{"compound": "gas-phase dissociative electron attachment e⁻ + MoCl4(NMe2) → MoCl4⁻ + NMe2", "method": "PBE0-D3(BJ)//ωB97X-D3(BJ)", "remark": "not checked against measurements", "reaction threshold energy from thermochemistry at 0 K [eV]": -0.98}
{"compound": "dissociative electron capture by ZrCl(OH)3 in the gas phase giving ZrCl(OH)2 + OH⁻", "method": "PBE0-D3(BJ)//ωB97X-D3(BJ)", "remark": "not checked against measurements", "reaction threshold energy from thermochemistry at 0 K [eV]": 3.66}
{"compound": "process CFClBr(g) + e⁻ → CFBr(g) + Cl⁺(g) + 2e⁻", "method": "B2GP-PLYP-D3(BJ)//ωB97X-D3(BJ)", "remark": "not checked against measurements", "reaction threshold energy from thermochemistry at 0 K [eV]": 15.50}
{"compound": "the gas-phase ion-pair formation e⁻ + SnH3(SMe) → SnH2(SMe)⁺ + H⁻ + e⁻", "method": "ωB97M-V//ωB97X-D3(BJ)", "remark": "not checked against measurements", "reaction threshold energy from thermochemistry at 0 K [eV]": 9.33}
{"compound": "ionizing electron–GaF(OH) collision in the gas phase that yields the GaF cation, a neutral OH fragment and 2 free electrons", "method": "PBE0-D3(BJ)//ωB97X-D3(BJ)", "remark": "not checked against measurements", "reaction threshold energy from thermochemistry at 0 K [eV]": 12.38}
{"compound": "gas-phase ion-pair formation e⁻ + C5Me5H → C5Me5⁺ + H⁻ + e⁻", "system": "parent molecule: pentamethylcyclopentadiene", "method": "r2SCAN-D4//ωB97X-D3(BJ)", "remark": "not checked against measurements", "reaction threshold energy from thermochemistry at 0 K [eV]": 8.98}
{"compound": "gas-phase dissociative ionization e⁻ + Al(iPr) → Al + iPr⁺ + 2 e⁻", "method": "CCSD(T)//ωB97X-D3(BJ)", "remark": "not checked against measurements", "reaction threshold energy from thermochemistry at 0 K [eV]": 10.00}
{"compound": "gas-phase ion-pair formation e⁻ + SiBr(OMe)2 → SiBr(OMe)⁻ + OCH3⁺ (rearranged) + e⁻", "method": "CCSD(T)//ωB97X-D3(BJ)", "remark": "not checked against measurements", "reaction threshold energy from thermochemistry at 0 K [eV]": 9.46}
{"compound": "electron-impact cracking of RhOCl gas to RhCl⁺ + O + 2e⁻", "method": "PBE0-D3(BJ)//ωB97X-D3(BJ)", "remark": "not checked against measurements", "reaction threshold energy from thermochemistry at 0 K [eV]": 12.63}
{"compound": "electron-impact cracking of SnF2Br gas to SnFBr⁺ + F + 2e⁻", "method": "CCSD(T)//ωB97X-D3(BJ)", "remark": "not checked against measurements", "reaction threshold energy from thermochemistry at 0 K [eV]": 12.98}
{"compound": "the gas-phase ion-pair formation e⁻ + Hf(NEtMe)2 → Hf(NEtMe)⁺ + NEtMe⁻ + e⁻", "method": "r2SCAN-D4//ωB97X-D3(BJ)", "remark": "not checked against measurements", "reaction threshold energy from thermochemistry at 0 K [eV]": 8.82}
{"compound": "gas-phase dissociative ionization e⁻ + SiF3(OPh) → SiF3⁺ + OPh + 2 e⁻", "method": "B2GP-PLYP-D3(BJ)//ωB97X-D3(BJ)", "remark": "not checked against measurements; spin-contaminated", "reaction threshold energy from thermochemistry at 0 K [eV]": 13.82}
{"compound": "gas-phase dissociative attachment (e + IrH(CO) → CO + IrH⁻)", "method": "PBE0-D3(BJ)//ωB97X-D3(BJ)", "remark": "not checked against measurements", "reaction threshold energy from thermochemistry at 0 K [eV]": 1.36}
{"compound": "the gas-phase ion-pair formation e⁻ + Hf(OMe)2 → Hf(OMe)⁺ + OCH3⁻ + e⁻", "method": "PBE0-D3(BJ)//ωB97X-D3(BJ)", "remark": "not checked against measurements", "reaction threshold energy from thermochemistry at 0 K [eV]": 9.72}
{"compound": "gas-phase dissociative electron attachment e⁻ + Hdmae → NMe2 + CH2CH2OH⁻", "system": "parent molecule: 2-dimethylaminoethanol", "method": "PBE0-D3(BJ)//ωB97X-D3(BJ)", "remark": "not checked against measurements", "reaction threshold energy from thermochemistry at 0 K [eV]": 2.74}
{"compound": "the gas-phase dissociative ionization e⁻ + TeO2F2 → TeOF2 + O⁺ + 2 e⁻", "method": "B2GP-PLYP-D3(BJ)//ωB97X-D3(BJ)", "remark": "not checked against measurements", "reaction threshold energy from thermochemistry at 0 K [eV]": 15.41}
{"compound": "gas-phase dissociative electron attachment e⁻ + Mg(iPr-amd)2 → Mg(iPr-amd)⁻ + iPr-amd", "system": "iPr-amd: N,N'-diisopropylacetamidinato", "method": "PBE0-D3(BJ)//ωB97X-D3(BJ)", "remark": "not checked against measurements", "reaction threshold energy from thermochemistry at 0 K [eV]": 3.97}
{"compound": "Cl⁻ production by DEA to gas-phase CrCl4 with CrCl3 as the neutral fragment", "method": "B2GP-PLYP-D3(BJ)//ωB97X-D3(BJ)", "remark": "not checked against measurements", "reaction threshold energy from thermochemistry at 0 K [eV]": -0.72}
{"compound": "dissociative electron capture by TaF2(NH2) in the gas phase giving TaF2 + NH2⁻", "method": "PBE0-D3(BJ)//ωB97X-D3(BJ)", "remark": "not checked against measurements; a ground state's spin is unsure", "reaction threshold energy from thermochemistry at 0 K [eV]": 3.78}
{"compound": "gas-phase dissociative electron attachment e⁻ + AsMe2 → AsMe⁻ + CH3", "method": "PBE0-D3(BJ)//ωB97X-D3(BJ)", "remark": "not checked against measurements", "reaction threshold energy from thermochemistry at 0 K [eV]": 1.86}
{"compound": "gas-phase dissociative electron attachment e⁻ + RhCp(NMe3) → Rh(NMe3)⁻ + Cp", "method": "ωB97M-V//ωB97X-D3(BJ)", "remark": "not checked against measurements", "reaction threshold energy from thermochemistry at 0 K [eV]": 3.37}
{"compound": "the gas-phase dissociative electron attachment e⁻ + As(SiMe3)Cl2 → AsCl2 + SiMe3⁻", "method": "CCSD(T)//ωB97X-D3(BJ)", "remark": "not checked against measurements", "reaction threshold energy from thermochemistry at 0 K [eV]": 1.84}
{"compound": "gas-phase dissociative attachment (e + TaF3(OH) → OH + TaF3⁻)", "method": "ωB97M-V//ωB97X-D3(BJ)", "remark": "not checked against measurements", "reaction threshold energy from thermochemistry at 0 K [eV]": 3.96}
{"compound": "electron-impact cracking of BCl2(OH) gas to BCl(OH)⁺ + Cl + 2e⁻", "method": "r2SCAN-D4//ωB97X-D3(BJ)", "remark": "not checked against measurements", "reaction threshold energy from thermochemistry at 0 K [eV]": 12.21}
{"compound": "the gas-phase ion-pair formation e⁻ + AlCl2(NHtBu) → AlCl(NHtBu)⁺ (rearranged) + Cl⁻ + e⁻", "method": "PBE0-D3(BJ)//ωB97X-D3(BJ)", "remark": "not checked against measurements", "reaction threshold energy from thermochemistry at 0 K [eV]": 7.99}
{"compound": "gas-phase dissociative ionization e⁻ + AlMe2(NHtBu) → AlMe2⁺ + NHtBu + 2 e⁻", "method": "ωB97M-V//ωB97X-D3(BJ)", "remark": "not checked against measurements", "reaction threshold energy from thermochemistry at 0 K [eV]": 10.46}
{"compound": "EI fragmentation pathway BeI + e⁻ → Be⁺ + I + 2e⁻ (gas phase)", "method": "PBE0-D3(BJ)//ωB97X-D3(BJ)", "remark": "not checked against measurements", "reaction threshold energy from thermochemistry at 0 K [eV]": 11.56}
{"compound": "SiCl3SiHCl⁺ (rearranged) + Cl + 2e⁻ channel in the electron ionization of gas-phase Si2HCl5", "system": "parent molecule: pentachlorodisilane", "method": "CCSD(T)//ωB97X-D3(BJ)", "remark": "not checked against measurements", "reaction threshold energy from thermochemistry at 0 K [eV]": 12.14}
{"compound": "the gas-phase ion-pair formation e⁻ + TeOCl → TeCl⁺ + O⁻ + e⁻", "method": "PBE0-D3(BJ)//ωB97X-D3(BJ)", "remark": "not checked against measurements", "reaction threshold energy from thermochemistry at 0 K [eV]": 11.03}
{"compound": "the gas-phase dissociative ionization e⁻ + AlCl3(C2H4) → AlCl3 + C2H4⁺ + 2 e⁻", "method": "CCSD(T)//ωB97X-D3(BJ)", "remark": "not checked against measurements", "reaction threshold energy from thermochemistry at 0 K [eV]": 10.97}
{"compound": "the gas-phase dissociative ionization e⁻ + Ru(C4H6)(CO)3 → Ru(C4H6)(CO)2⁺ + CO + 2 e⁻", "system": "ligand: butadiene", "method": "r2SCAN-D4//ωB97X-D3(BJ)", "remark": "not checked against measurements", "reaction threshold energy from thermochemistry at 0 K [eV]": 9.18}
{"compound": "the gas-phase dissociative electron attachment e⁻ + GePhCl3 → GePhCl2 + Cl⁻", "method": "PBE0-D3(BJ)//ωB97X-D3(BJ)", "remark": "not checked against measurements", "reaction threshold energy from thermochemistry at 0 K [eV]": 0.39}